Calculated properties

ωB97M-V//ωB97X-D3(BJ) gives the fragmentation of gaseous RhOF₂⁺ to RhOF⁺ and a neutral F atom (remark: not checked against measurements; a ground state's spin is unsure) a dissociation energy D_0 of 2.00 eV. harmonic transition-state theory on rev-vdW-DF2 gives the bond scission of adsorbed WO₂I₂ that gives WOI₂* and O* on tungsten (110) (remark: this method missed its lab check on barriers) a log10 of the rate constant of the forward reaction in s⁻¹ at 200 °C of 6.4, a log10 of the rate constant of the forward reaction in s⁻¹ at 300 °C of 7.6, a log10 of the rate constant of the forward reaction in s⁻¹ at 400 °C of 8.4, a log10 of the reverse rate coefficient in s⁻¹ per surface site at 300 °C, for unit coverages of the reacting species of 4.0 and a log10 of the probability of reaction per surface impingement from the gas at 300 °C of 0.0. rev-vdW-DF2 predicts that the reaction AlCpI* → AlI* + (Cp)* on Al/Ir-terminated IrAl(110) (remark: this method puts whole depositions too far uphill) has a ΔE of reaction with adsorbates at infinite separation of 0.22 eV. PW6B95-D3(BJ)//ωB97X-D3(BJ) predicts that the gas-phase ligand exchange CoCp(CO)2 + AlH3 → CoH(CO)2 + AlH2Cp (remark: not checked against measurements; one step's saddle wasn't found in DFT) has a 298 K enthalpy of the transition structure for elementary step 2 of 2 on the singlet PES relative to infinitely separated reactants of -1.1 kJ/mol. RPBE on r2SCAN geometries predicts that substitutional Cu on the Ru site in RuAl in Pm-3m (chemical-potential range limited by precipitation of the pure elements or by vacancies forming spontaneously, without other compounds as competing phases) (remark: not checked against measurements) has an E_sol(Cu), Ru-rich, μ_Cu = E_bulk(Cu) of 0.23 eV and an E_sol(Cu), Al-rich, μ_Cu = E_bulk(Cu) of -1.03 eV. r2SCAN+rVV10 predicts that hydroxylated MgO(111), with 13.1 bridging OH per nm², after adsorbing 6.6 HF per nm² (0.92 nm² cell) (remark: a rebuilt layer, which a real surface needn't reach) has a vacuum potential energy step change from the unmodified surface, relative to the deep-slab potential of 2.10 eV. DFT (r2SCAN) predicts that a Zn atom (bonded to 3 O and 1 H; to 4 O without the defect; 2.00 Å from the defect) at an O vacancy holding one H (charge -1; as H on metal; the missing O was bonded to 2 Ga and 1 Zn; nearest metals Ga at 1.8 Å, Zn at 2.0 Å, Ga at 2.8 Å, Zn at 3.1 Å and Zn at 3.6 Å) in underdense amorphous InGaZnO₄ of density 5.24 g/cm³ (remark: not checked against measurements; a learned potential made the glass; it may ionize in a larger cell; metals trap two of the electrons, and in HSE06 such forms are almost never as stable as charge +1; without the cell's charged background, about 0.2 eV higher per unit of positive charge; with the core hole its sign may differ) has an initial-state zinc 1s core-electron binding energy minus its mean value in the film without defects of 0.30 eV and an initial-state Zn 1s core-level binding energy shift relative to the same atom in the defect-free structure of 0.43 eV. rev-vdW-DF2 gives the reaction AlFI2* → AlFI* + I* on Al/Rh-terminated RhAl(110) a TS Al···I distance (bond cleavage) of 3.92 Å, an abs(ν_imag) at the TS, rigid slab of 71 1/cm, a net Bader charge of the adsorbate at the transition state of 0.23 e and a zero-point energy correction to the forward activation energy of -0.01 eV. B2GP-PLYP-D3(BJ)//ωB97X-D3(BJ) predicts that the gas-phase dissociative ionization e⁻ + HOCl → OH + Cl⁺ + 2 e⁻ (remark: not checked against measurements) has a thermochemical reaction threshold ΔE(0 K) of 15.09 eV. r2SCAN on r2SCAN+rVV10 geometries gives a C atom (bonded to 3 H and N; one of 8 alike) of intact adsorbed Zr(NMe2)4 on H_fcc/Ru(0001) at θ_H = 1 (coverage = 0.99/nm2) (remark: partly dissociated, with a bond stretched by over 18%; a bond of the surface opens) a ground-state Bader charge of C of 0.40 e, an atoms-in-molecules (AIM) charge on C with the core vacancy present and its charge counted of -0.75 e, a Bader electrons gained by the adsorbate upon core-hole creation (overestimates the charge transfer) of 0.47 and a highest minus lowest initial-state C 1s core-level shift (CLS) among like atoms of 0.44 eV. HSE06//r2SCAN+rVV10 predicts that the removal of one surface atom as InCl3(g) on chlorine-modified In₂O₃(111) (bixbyite, bare starting surface, 6.8 substitutions/nm², each replacing one O with 2 Cl) (1.78 nm² surface cell) (remark: not checked against measurements; a rebuilt layer, which a real surface needn't reach; an upper bound) has a minimum removal energy over the sites sampled, any ligands coming from the surface of 0.67 eV. r2SCAN+rVV10//rev-vdW-DF2 gives the bond scission of adsorbed SiH₂I₂ that gives SiHI₂* and H* on copper (111) (remark: the same calculation in rev-vdW-DF2 missed its lab check; an adsorbate has partly split; the barrier may be far too high, as the path may not begin at the reactant's lowest pose; it probably has a faster way to split; only an estimate, as no saddle converged; a reactant or product has no intact minimum) an E_a from the adsorbed reactant of 0.51 eV. binary-encounter-Bethe (BEB) theory on Hartree-Fock orbitals with an ωB97M-V threshold predicts that gaseous MoCp(NH2)2 (name: diamido(cyclopentadienyl)molybdenum) (remark: not checked against measurements; Hartree-Fock's electronic state may differ from DFT's; a ground state's spin is unsure) has a total electron-impact ionization cross section at 8 eV of 0.234 Å², a total electron-impact ionization cross section at 10 eV of 0.698 Å², a total electron-impact ionization cross section at 12 eV of 2.02 Å², a total electron-impact ionization cross section at 15 eV of 4.18 Å², a total electron-impact ionization cross section at 20 eV of 8.48 Å² and a total electron-impact ionization cross section at 30 eV of 14.7 Å². PBE0-D3(BJ) gives the gas-phase reaction TaFCl4 → TaCl4 + F a r(Ta-F), leaving ligand, reactant geometry of 1.870 Å, a total bond order to the leaving ligand (Wiberg-Mayer analysis) of 0.81, a relaxed force constant of the dissociating bond of 427 N/m, a net Bader charge on the leaving group in the reactant of -0.65 e and a vertical electronic dissociation energy (unrelaxed fragments) of 582 kJ/mol. HSE06 on r2SCAN+rVV10 geometries predicts that hexagonal Al₀.₆₇Sc₀.₃₃N (layered, basal planes fixed flat) with site occupancies of 8.33% Ca (cation) and 8.33% O (anion) (zero stress, one Al₂₈Sc₁₆Ca₄N₄₄O₄ special quasirandom structure (SQS)) (remark: not checked against measurements) has a valence band offset relative to the wurtzite phase (anion-aligned) of 1.01 eV and an E_CBM − E_CBM(wurtzite), aligned at the anions of -0.59 eV. r2SCAN-D4/SMD//B3LYP-D4 predicts that the aqueous cleavage of the Si-O bond of Si(OH)2-O in the ring Si(OH)2O(Si(OH)2O)3 (a cluster model of SiO2) by water (3 further explicit waters, in pure water, associative path) (remark: this method missed its lab check) has a Gibbs energy of activation at 25 °C taken as the largest increase from the reactants or any preceding minimum of 79.4 kJ/mol and a per-bond log10 TST rate (rate in s⁻¹) in water alone at T = 25 °C of -1.1. r2SCAN+rVV10 predicts that a single W adatom on one layer of pseudomorphic W on Ta(110) (remark: not checked against measurements; the added element's arrangement is assumed) has a hopping diffusion barrier E_hop along the lowest-barrier direction of 1.197 eV. r2SCAN+rVV10 predicts that a C atom (bonded to H, N and C; one of 2 alike) of intact adsorbed pyridine on CoSi₂(111) (bare, Si-Co-Si termination) (coverage = 0.91/nm2) has a bond length d(C-H) of 1.08 Å, a bond length d(C-N) of 1.35 Å, an internuclear distance of the carbon-carbon bond of 1.38 Å and a vertical distance above the highest heavy atom of the adsorbate-free surface of 2.6 Å. DFT (r2SCAN) gives one impact of a neutral 25 eV H atom on rearranged form of amorphous SiO2 with F (incident along the normal, aimed at a point 0.1 Å from the highest Si atom, on a line that passes 0.89 Å from F 0.8 Å above the top and 0.10 Å from Si 0.4 Å below the top, slab at 0 K, at the moment of the greatest force on the projectile) (remark: not checked against measurements; one trajectory, not a mean; a learned potential made the glass) a potential energy referenced to the undisturbed surface and a distant projectile of 18.68 eV. DFT (r2SCAN) predicts that interstitial fluorine in amorphous indium gallium zinc oxide (In:Ga:Zn = 1:1:2) (charge -1, as a fluoride ion, with F bonded to Zn at 2.00 Å, Ga at 2.10 Å, Zn at 2.14 Å) (remark: a learned potential made the glass) has an ω_max of the defect (harmonic, host fixed) of 385 1/cm and a Bader partial charge on that fluorine of -0.79 e. PBE0-D3(BJ)//ωB97X-D3(BJ) gives the reactant complex of the gas-phase reaction Mo(cyclo[CH2CHCHCHCHCHCH])(CO)2 + Si(OH)2(OSiH3)2 → MoH(cyclo[CH2CHCHCHCHCHCH])(OSi(OH)(OSiH3)2)(CO)2 (singlet; second reactant: a molecular model of a geminal silanol; surface modeled: silica) (remark: not checked against measurements) an enthalpy relative to the separated reactants at 298 K of -124.2 kJ/mol. r2SCAN+rVV10 gives the reaction Zr* + F* + SiBr4(g) → ZrBr* + SiFBr3(g) at a top Zr atom (originally bonded to already come out onto the surface, 6.4 Å from its site, and has 6 F) on fluorinated monoclinic ZrO2(-111), with 18.0 F per nm² (in a rebuilt form of the surface, 1.33 nm² cell) (remark: not checked against measurements; a state may be metastable; the surface has many rebuilt forms, and lower ones may exist; the surface is metastable, as it has a lower form) a ΔE_rxn for the ligand-uptake step of -0.34 eV. DFT (r2SCAN) predicts that substitutional N on the O site in monoclinic HfO₂ in P2₁/c (O site type: 3 × Hf at mean 2.08 Å, spin polarization 1 μB at q = +4 and 0 μB at q = +3, metastable minimum used for q = +4) (remark: it has rearranged away from the named sites; one charge is never the lowest (negative U); such values missed their lab check) has an effective harmonic phonon energy of the q = +4 potential energy curve in the +4/+3 configuration coordinate diagram of 35 meV, an E_rel (q = +3, from the q = +4 geometry) of 1.29 eV, a HR factor, q = +3, starting at the q = +4 geometry of 33, an effective harmonic phonon energy of the q = +3 potential energy curve in the +4/+3 configuration coordinate diagram of 33 meV and a photoluminescence linewidth at 0 K for recombination of a conduction-band electron with the defect in charge state +4 of 0.56 eV. HSE06 on r2SCAN geometries gives an O atom (neighbours Ga at 2.04 Å (which has 5 O), In at 2.16 Å (4 O), In at 2.17 Å (7 O), In at 2.32 Å (6 O); 2.62 Å from the defect) at an O vacancy (charge +1; the missing O was bonded to 3 In and 1 Zn; nearest metals In at 1.9 Å, Zn at 2.2 Å, In at 2.3 Å, In at 2.4 Å and Ga at 3.3 Å) in a-InGaZnO (In:Ga:Zn = 2:1:1) (remark: not checked against measurements; a learned potential made the glass; this form is never the stable one in HSE06) a ¹⁷O isotropic hyperfine coupling constant of -83.0 MHz, a smallest-magnitude principal value of the ¹⁷O hyperfine tensor of -64.0 MHz, a ¹⁷O hyperfine principal value (intermediate in magnitude) of -64.0 MHz and a largest-magnitude principal value of the ¹⁷O hyperfine tensor of -120 MHz.